Calculated properties

According to r2SCAN on HSE06 geometries, an Ir$_{Zr}$ center in baddeleyite (ZrO$_{2}$) (charge 0, spin 1/2, about C1 symmetry, nucleus: O with 1 Ir at 1.98 Å and 2 Zr at 2.08 to 2.11 Å, 1.98 Å from the atom with the most spin) (remark: in a test radical the isotropic part was over 25% off the all-electron value) has an isotropic ¹⁷O hyperfine coupling a of -3.72 MHz and an axial ¹⁷O hyperfine coupling b (A∥ = a + 2b) of -4.68 MHz.
At the PBEsol on HSE06 geometries level, a Ti$_{Hf}$-S$_{O}$ pair in baddeleyite-type HfO$_{2}$ (charge +1, spin 1/2, on the O site with 3 Hf at a mean 2.08 Å, about C1 symmetry, nucleus: O with 2 Hf at 2.06 to 2.09 Å, 1 Ti at 2.19 Å and 1 S at 2.27 Å, 2.27 Å from the atom with the most spin) (remark: this charge is never the stable one) shows an isotropic ¹⁷O hyperfine coupling a of -42.1 MHz, an axial ¹⁷O hyperfine coupling b (A∥ = a + 2b) of -44.6 MHz, a quadrupole coupling eQVzz/h of ¹⁷O of -3.51 MHz and a net spin on the atom (in its Voronoi cell) of 0.281 electrons.
At the DD-PBE0 on HSE06 geometries level, a N$_{O}$-La$_{Zr}$ pair in ordered Hf$_{0.5}$Zr$_{0.5}$O$_{2}$ (Pc) (polar orthorhombic phase, Hf and Zr in alternate (001) planes, charge +1, spin 1/2, on the O site with 2 Hf and 2 Zr at a mean 2.19 Å, about C1 symmetry, nucleus: O with 2 Hf at 2.15 to 2.36 Å and 2 Zr at 2.20 to 2.36 Å, 2.54 Å from the atom with the most spin) shows an isotropic ¹⁷O hyperfine coupling a of -16.4 MHz, an axial ¹⁷O hyperfine coupling b (A∥ = a + 2b) of -7.34 MHz, a quadrupole coupling eQVzz/h of ¹⁷O of -0.57 MHz and a net spin on the atom (in its Voronoi cell) of 0.043 electrons.
At the PBEsol on HSE06 geometries level, a Mn$_{Ga}$ center in beta-Ga$_{2}$O$_{3}$ (C2/m) (charge -1, spin 5/2, on the Ga site with 6 O at a mean 2.00 Å, about Cs symmetry, nucleus: O with 2 Ga at 1.80 Å and 1 Mn at 2.06 Å, 2.06 Å from the atom with the most spin) shows an isotropic ¹⁷O hyperfine coupling a of -13.2 MHz, an axial ¹⁷O hyperfine coupling b (A∥ = a + 2b) of -0.65 MHz, a quadrupole coupling eQVzz/h of ¹⁷O of 5.72 MHz and a net spin on the atom (in its Voronoi cell) of 0.068 electrons.